DFT (PBEsol) gives the (100) γ-TiCu surface (space group P4/nmm) (t<sub>film</sub> = 7.8 Å) (remark: doubtful: it includes the strain energy of another functional's geometry) a γ<sub>surf</sub> of 2.3 J/m².
DFT (PBE) gives ordered PdSi<sub>0.25</sub>Ge<sub>0.75</sub> (space group Pm) (remark: doubtful: it includes the strain energy of another functional's geometry) a ΔE<sub>f</sub> of -0.5 eV per atom.
DFT (PBE) gives ScYAlN<sub>3</sub> (space group Cc) (remark: doubtful) a hole effective mass (harmonic mean over directions) of 1.423 m0.
DFT (PBEsol) predicts that a Mg<sub>Tl</sub> center in TlSe-type thallium indium selenide (doped with 25% magnesium) has a cell parameter a of 7.992 angstrom, a cell parameter along the c axis of 6.798 angstrom, an average distance from the dopant site to its 10 nearest neighbors of 3.512 angstrom and an atomic volume change ΔΩ/Ω<sub>0</sub> of -0.123 %.